cleavage of the Ge-H bond of GeH(SiH₃)₂-H (a cluster model of SiGe) by F⁻ with NH₄⁺ in aqueous solution, 1 M pre-complexed etchant, +3 explicit H2O, direct reaction, no adduct formed
functional: LC-ωPBE-D3(BJ)/SMD//B3LYP-D4
remark: this method missed its lab check; ωB97M-V's barriers for Ge and SiGe are far above those from measured etch rates
Gibbs energy barrier at 25 °C (largest rise from the reactants or any minimum reached first): 154.7 kJ/mol
log10 of the Eyring rate per bond in s⁻¹ (25 °C, 1 mol/L of preassociated etchant): -14.3

aqueous-phase hydrolysis of the Si-O linkage by H₃O⁺ in the Si(OH)₃-OSiH₃ cluster representing SiO₂, plus 6 explicit H2O, etchant conc. 1 M, proceeding associatively on a path other than the lowest found
functional: PBE0-D3(BJ)/SMD//B3LYP-D4
remark: this method missed its lab check; probably too high, as the hydronium must stay beside the bond
Gibbs energy barrier at 25 °C (largest rise from the reactants or any minimum reached first): 77.9 kJ/mol

the aqueous cleavage of the Si-Ge bond of SiH2(GeH3)-GeH3 (a cluster model of SiGe) by water, 1 further explicit water, in pure water, an alternative to the lowest path found, direct path with no adduct
functional: ωB97M-V/C-PCM//B3LYP-D4
remark: this method missed its lab check; ωB97M-V's barriers for Ge and SiGe are far above those from measured etch rates
Gibbs energy barrier at 25 °C (largest rise from the reactants or any minimum reached first): 152.2 kJ/mol

aqueous cleavage of the Ga-O bond of Ga(OH)2(H2O)-OSn(OH)3 (a cluster model of an oxide of In, Ga, Zn or Sn, such as IGZO or ITO) by HF with H3O⁺, with 3 extra waters treated explicitly, 1 mol L⁻¹ preassembled etchant, metal first coordinates the incoming group
functional: ωB97M-V/SMD//B3LYP-D4
remark: this method missed its lab check; the metal has fewer neighbors than in many solids, so may react far more easily than its film; the metal may hold too few waters; ωB97M-V's barriers on metals are below measured ones; forms with a further bridge, which can be much lower, were left out
Gibbs energy barrier at 25 °C (largest rise from the reactants or any minimum reached first): 54.2 kJ/mol
log10 of the Eyring rate per bond in s⁻¹ (25 °C, 1 mol/L of preassociated etchant): 3.3

aqueous-phase indium–arsenic bond oxidation of In(OH)₂(H₂O)-AsH₂ (a model cluster for InAs) with H₂O₂ as the oxidizing agent and H₃O⁺ present, microsolvated with 3 more H2O, 1 mol/L etchant, pre-formed etchant complex, alternative route, oxidation in several steps
functional: PBE0-D3(BJ)/SMD//B3LYP-D4
remark: this method missed its lab check; the vibrations don't confirm a saddle; the metal has fewer neighbors than in many solids, so may react far more easily than its film; the metal may hold too few waters; ωB97M-V's barriers on metals are below measured ones
Gibbs energy barrier at 25 °C (largest rise from the reactants or any minimum reached first): 87.9 kJ/mol

attack by H₂O₂, with retention of its O–O bond, that ruptures the Ti–O bond of a Ti(OH)₂F-OTi(OH)₃ cluster representing TiO₂ in aqueous medium, 3 addl. explicit H2O, 1 M etchant, alt. path (not lowest found), ligand association at the metal first
functional: PBE0-D3(BJ)/SMD//B3LYP-D4
remark: this method missed its lab check; the metal has fewer neighbors than in many solids, so may react far more easily than its film; the metal may hold too few waters; ωB97M-V's barriers on metals are below measured ones; forms with a further bridge, which can be much lower, were left out
Gibbs energy barrier at 25 °C (largest rise from the reactants or any minimum reached first): 52.6 kJ/mol

the aqueous cleavage of the Si-O bond of SiF3-OAl(OH)3⁻ (a cluster model of a silicate of Al) by HF with H3O⁺, 3 further explicit waters, etchant at 1 mol/L, its parts already together, associative path
functional: ωB97M-V/SMD//B3LYP-D4
remark: this method missed its lab check; the metal has fewer neighbors than in many solids, so may react far more easily than its film; the metal may hold too few waters; forms with a further bridge, which can be much lower, were left out
Gibbs energy barrier at 25 °C (largest rise from the reactants or any minimum reached first): 41.5 kJ/mol
log10 of the Eyring rate per bond in s⁻¹ (25 °C, 1 mol/L of preassociated etchant): 5.5

germanium–germanium bond cleavage of GeH(GeH₃)₂–GeH₃ by HF with H₃O⁺ in water, modelling germanium, 3 extra waters included explicitly, relative to the preassociated etchant at 1 M, direct path without adduct, other than the lowest found
functional: PBE0-D3(BJ)/SMD//B3LYP-D4
remark: this method missed its lab check; a structure keeps a stray imaginary mode; ωB97M-V's barriers for Ge and SiGe are far above those from measured etch rates
Gibbs energy barrier at 25 °C (largest rise from the reactants or any minimum reached first): 186.3 kJ/mol

aqueous-phase scission of the silicon–nitrogen bond in SiF₃-N(CH₃)SiH₃ (a molecular model for SiCN) by H₃PO₄, plus 3 explicit H2O, etchant conc. 1 M, proceeding associatively on a path other than the lowest found
functional: ωB97M-V/C-PCM//B3LYP-D4
remark: this method missed its lab check; rough, as a constrained structure stands in for a saddle; ωB97M-V's Si-N barriers are far below those from measured etch rates
Gibbs energy barrier at 25 °C (largest rise from the reactants or any minimum reached first): 50.8 kJ/mol

the aqueous cleavage of the Si-O bond of Si(OH)2-O in the ring Si(OH)2O(SiH2O) (a cluster model of strained SiO2) by two HF, 3 further explicit waters, etchant at 1 mol/L, its parts already together, associative path
functional: LC-ωPBE-D3(BJ)/SMD//B3LYP-D4
remark: this method missed its lab check
Gibbs energy barrier at 25 °C (largest rise from the reactants or any minimum reached first): 35.7 kJ/mol
log10 of the Eyring rate per bond in s⁻¹ (25 °C, 1 mol/L of preassociated etchant): 6.5

the aqueous oxidation of the Si-Ge bond of SiH(GeH3)(OH)-GeH3 (a cluster model of SiGe) by H2O2 with HCl, 3 further explicit waters, etchant at 1 mol/L, its parts already together, multistep oxidation
functional: ωB97M-V/C-PCM//B3LYP-D4
remark: this method missed its lab check; ωB97M-V's barriers for Ge and SiGe are far above those from measured etch rates
Gibbs energy barrier at 25 °C (largest rise from the reactants or any minimum reached first): 92.5 kJ/mol
log10 of the Eyring rate per bond in s⁻¹ (25 °C, 1 mol/L of preassociated etchant): -3.4

aqueous-phase Si–N bond breaking by H₃PO₄ in silicon nitride modeled by the SiF₃-N(SiH₃)₂ cluster, extra explicit waters: 2, etchant: 1 M, mechanism: associative
functional: ωB97M-V/SMD//B3LYP-D4
remark: this method missed its lab check; ωB97M-V's Si-N barriers are far below those from measured etch rates
Gibbs energy barrier at 25 °C (largest rise from the reactants or any minimum reached first): 37.0 kJ/mol
log10 of the Eyring rate per bond in s⁻¹ (25 °C, 1 mol/L of etchant): 6.3
log10 of the second-order Eyring rate constant per bond in L mol⁻¹ s⁻¹ (25 °C, dilute limit): 6.3

aqueous-phase hydrolysis of the Si-O linkage by H₃O⁺ in the SiF₃-OSiH₃ cluster representing SiO₂, extra explicit waters: 4, etchant: 1 M, mechanism: associative
functional: ωB97M-V/SMD//B3LYP-D4
remark: this method missed its lab check; probably too high, as the hydronium must stay beside the bond
Gibbs energy barrier at 25 °C (largest rise from the reactants or any minimum reached first): 55.8 kJ/mol
log10 of the Eyring rate per bond in s⁻¹ (25 °C, 1 mol/L of etchant): 3.0
log10 of the second-order Eyring rate constant per bond in L mol⁻¹ s⁻¹ (25 °C, dilute limit): 3.0

aqueous cleavage of the Ge-O bond of Ge(GeH3)2(OH)-OGeH3 (a cluster model of germanium's native oxide) by HF with H3O⁺, 1 M pre-complexed etchant, +3 explicit H2O, direct reaction, no adduct formed
functional: ωB97M-V/C-PCM//B3LYP-D4
remark: this method missed its lab check; a lower path may exist
Gibbs energy barrier at 25 °C (largest rise from the reactants or any minimum reached first, even off the path): 21.8 kJ/mol
log10 of the Eyring rate per bond in s⁻¹ (25 °C, 1 mol/L of preassociated etchant): 9.0

H₂PO₄⁻-induced splitting of the Si–N bond of the water-solvated silicon nitride cluster Si(NH₂)(OH)₂-NH₂, extra explicit waters: 3, etchant: 1 M, mechanism: associative
functional: ωB97M-V/SMD//B3LYP-D4
remark: this method missed its lab check; ωB97M-V's Si-N barriers are far below those from measured etch rates
Gibbs energy barrier at 25 °C (largest rise from the reactants or any minimum reached first): 27.7 kJ/mol
log10 of the Eyring rate per bond in s⁻¹ (25 °C, 1 mol/L of etchant): 7.9
log10 of the second-order Eyring rate constant per bond in L mol⁻¹ s⁻¹ (25 °C, dilute limit): 7.9

the aqueous cleavage of the Si-N bond of Si(NH2)(OH)2-NHSiH3 (a cluster model of silicon nitride) by water (helped by H3PO4), 3 further explicit waters, etchant at 1 mol/L, associative path
functional: r²SCAN-D4/SMD//B3LYP-D4
remark: this method missed its lab check; another of the molecules may react from a side branch more easily; ωB97M-V's Si-N barriers are far below those from measured etch rates
Gibbs energy barrier at 25 °C (largest rise from the reactants or any minimum reached first): 32.5 kJ/mol
log10 of the Eyring rate per bond in s⁻¹ (25 °C, 1 mol/L of etchant): 7.1

the aqueous cleavage of the Si-N bond of Si(CH3)(OH)2-NHSiH3 (a cluster model of SiCN) by HF with HCl, 3 further explicit waters, etchant at 1 mol/L, its parts already together, associative path
functional: PBE0-D3(BJ)/SMD//B3LYP-D4
remark: this method missed its lab check; ωB97M-V's Si-N barriers are far below those from measured etch rates
Gibbs energy barrier at 25 °C (largest rise from the reactants or any minimum reached first): 31.8 kJ/mol
log10 of the Eyring rate per bond in s⁻¹ (25 °C, 1 mol/L of preassociated etchant): 7.2

Si–N bond cleavage in Si(NH₂)F₂-N(SiH₃)₂ (a silicon nitride cluster model) by OH⁻ with N(CH₃)₄⁺ in aqueous solution, explicit solvation by 3 extra waters, 1 molar etchant in preassociated form, associative channel
functional: ωB97M-V/C-PCM//B3LYP-D4
remark: this method missed its lab check; ωB97M-V's Si-N barriers are far below those from measured etch rates
Gibbs energy barrier at 25 °C (largest rise from the reactants or any minimum reached first): 76.5 kJ/mol
log10 of the Eyring rate per bond in s⁻¹ (25 °C, 1 mol/L of preassociated etchant): -0.6

aqueous cleavage of the Si-H bond of Si(CH3)3-H (a cluster model of hydrogen-rich SiC or SiCO) by F⁻, extra explicit waters: 3, etchant: 1 M, mechanism: associative
functional: PBE0-D3(BJ)/SMD//B3LYP-D4
remark: this method missed its lab check
Gibbs energy barrier at 25 °C (largest rise from the reactants or any minimum reached first): 109.3 kJ/mol
log10 of the Eyring rate per bond in s⁻¹ (25 °C, 1 mol/L of etchant): -6.4

Si–Ge bond cleavage in SiH₂(GeH₃)-GeH₃ (a cluster model of SiGe) by HF₂⁻ in aqueous solution, plus 4 explicit H2O, etchant conc. 1 M, proceeding associatively on a path other than the lowest found
functional: PBE0-D3(BJ)/SMD//B3LYP-D4
remark: this method missed its lab check; rough, as a constrained structure stands in for a saddle; ωB97M-V's barriers for Ge and SiGe are far above those from measured etch rates
Gibbs energy barrier at 25 °C (largest rise from the reactants or any minimum reached first): 95.6 kJ/mol

the aqueous cleavage of the Si-H bond of SiH-H on an edge of a ten-atom cage cut from silicon and capped with H, as on a (100) face (a cluster model of silicon) by NH2O⁻, 3 further explicit waters, etchant at 1 mol/L, associative path
functional: ωB97M-V/SMD//B3LYP-D4
remark: this method missed its lab check
Gibbs energy barrier at 25 °C (largest rise from the reactants or any minimum reached first): 65.5 kJ/mol
log10 of the Eyring rate per bond in s⁻¹ (25 °C, 1 mol/L of etchant): 1.3
log10 of the second-order Eyring rate constant per bond in L mol⁻¹ s⁻¹ (25 °C, dilute limit): 1.3

splitting of the germanium–oxygen bond of Ge(OH)₃-OSiH₃, a cluster mimicking the oxide formed from SiGe, by a water molecule in aqueous solution, neat H₂O, associative path, 4 added explicit H₂O
functional: ωB97M-V/C-PCM//B3LYP-D4
remark: this method missed its lab check
Gibbs energy barrier at 25 °C (largest rise from the reactants or any minimum reached first): 60.4 kJ/mol
log10 of the Eyring rate per bond in s⁻¹ (25 °C, in pure water): 2.2

HF-induced Si–Si bond scission in the silicon model cluster SiH(SiH₃)₂–SiH₃ in the aqueous phase, plus 6 explicit H2O, etchant conc. 1 M, proceeding associatively on a path other than the lowest found
functional: LC-ωPBE-D3(BJ)/SMD//B3LYP-D4
remark: this method missed its lab check
Gibbs energy barrier at 25 °C (largest rise from the reactants or any minimum reached first): 137.8 kJ/mol

the aqueous cleavage of the Si-N bond of Si(NH2)3-NH2 (a cluster model of silicon nitride) by OH⁻, 1 further explicit water, etchant at 1 mol/L, associative path
functional: ωB97M-V/SMD//B3LYP-D4
remark: this method missed its lab check; with so few waters the barrier may be far off; ωB97M-V's Si-N barriers are far below those from measured etch rates
Gibbs energy barrier at 25 °C (largest rise from the reactants or any minimum reached first): 61.7 kJ/mol
log10 of the Eyring rate per bond in s⁻¹ (25 °C, 1 mol/L of etchant): 2.0
log10 of the second-order Eyring rate constant per bond in L mol⁻¹ s⁻¹ (25 °C, dilute limit): 2.0

aqueous-phase scission of the molybdenum–oxygen bond in MoO₂(OH)-OMoO₂OH (a molecular model for MoO₃) by HF, no additional explicit waters, 1 M etchant, path with the incoming group binding the metal first
functional: ωB97M-V/SMD//B3LYP-D4
remark: this method missed its lab check; the metal has fewer neighbors than in many solids, so may react far more easily than its film; the metal may hold too few waters; ωB97M-V's barriers on metals are below measured ones; forms with a further bridge, which can be much lower, were left out
Gibbs energy barrier at 25 °C (largest rise from the reactants or any minimum reached first): 41.6 kJ/mol
log10 of the Eyring rate per bond in s⁻¹ (25 °C, 1 mol/L of etchant): 5.5

aqueous cleavage of the Si-N bond of the silicon-rich nitride cluster model Si(SiH₃)₂(NH₂)-NHSiH₃ by HF, extra explicit waters: 3, etchant: 1 M, mechanism: associative
functional: PBE0-D3(BJ)/SMD//B3LYP-D4
remark: this method missed its lab check; probably overstates the barrier, as another protonated group would leave first; a lower path may exist; ωB97M-V's Si-N barriers are far below those from measured etch rates
Gibbs energy barrier at 25 °C (largest rise from the reactants or any minimum reached first): 61.8 kJ/mol
log10 of the Eyring rate per bond in s⁻¹ (25 °C, 1 mol/L of etchant): 2.0

the aqueous cleavage of the Si-As bond of SiF3-AsH2 (a cluster model of arsenic-doped silicon) by HF2⁻, 3 further explicit waters, etchant at 1 mol/L, associative path
functional: LC-ωPBE-D3(BJ)/SMD//B3LYP-D4
remark: this method missed its lab check; rough, as its top isn't a saddle
Gibbs energy barrier at 25 °C (largest rise from the reactants or any minimum reached first): 34.2 kJ/mol
log10 of the Eyring rate per bond in s⁻¹ (25 °C, 1 mol/L of etchant): 6.8

aqueous cleavage of the In-O bond of In(OH)2(H2O)-OZn(OH)(H2O)2 (a cluster model of an oxide of In, Ga, Zn or Sn, such as IGZO or ITO) by water, neat H₂O, hydrolytic route, 3 added explicit H₂O
functional: LC-ωPBE-D3(BJ)/SMD//B3LYP-D4
remark: this method missed its lab check; the metal has fewer neighbors than in many solids, so may react far more easily than its film; the metal may hold too few waters; ωB97M-V's barriers on metals are below measured ones; forms with a further bridge, which can be much lower, were left out
Gibbs energy barrier at 25 °C (largest rise from the reactants or any minimum reached first): 36.9 kJ/mol
log10 of the Eyring rate per bond in s⁻¹ (25 °C, in pure water): 6.3

cleavage of the Si–Si bond in the Si cluster model SiF₃-SiH₂F by aqueous F⁻, plus 3 explicit H2O, etchant conc. 1 M, proceeding associatively on a path other than the lowest found
functional: PBE0-D3(BJ)/SMD//B3LYP-D4
remark: this method missed its lab check; rough, as a constrained structure stands in for a saddle
Gibbs energy barrier at 25 °C (largest rise from the reactants or any minimum reached first): 80.8 kJ/mol

oxidation of the In–As bond in the InAs cluster model In(OH)₂(H₂O)-AsH₂ by HO₂⁻ in water, 3 further explicit waters, etchant at 1 mol/L, a second alternative to the lowest path found, multistep oxidation
functional: PBE0-D3(BJ)/SMD//B3LYP-D4
remark: this method missed its lab check; the metal has fewer neighbors than in many solids, so may react far more easily than its film; the metal may hold too few waters; ωB97M-V's barriers on metals are below measured ones
Gibbs energy barrier at 25 °C (largest rise from the reactants or any minimum reached first): 112.5 kJ/mol

cleavage by H₃PO₄ in water of the Si-O bond linking Si(OH)₃ and OSi(CH₃)₃ in a cluster model of a silylated oxide or low-k film, plus 3 explicit H2O, etchant conc. 1 M, proceeding associatively on a path other than the lowest found
functional: ωB97M-V/SMD//B3LYP-D4
remark: this method missed its lab check
Gibbs energy barrier at 25 °C (largest rise from the reactants or any minimum reached first): 80.9 kJ/mol

the aqueous cleavage of the Si-N bond of Si(OSiH3)(NH2)2-NHSiH3 (a cluster model of silicon oxynitride) by OH⁻ with N(CH3)4⁺, 3 further explicit waters, etchant at 1 mol/L, its parts already together, an alternative to the lowest path found, associative path
functional: PBE0-D3(BJ)/SMD//B3LYP-D4
remark: this method missed its lab check; ωB97M-V's Si-N barriers are far below those from measured etch rates
Gibbs energy barrier at 25 °C (largest rise from the reactants or any minimum reached first): 52.5 kJ/mol